| Formula | Symmetry | Functional | Volume [A^3/atom] |
|---|---|---|---|
| orthorhombic HfZrCuAgSn4 | #25 | DFT-PBEsol | 20.1 |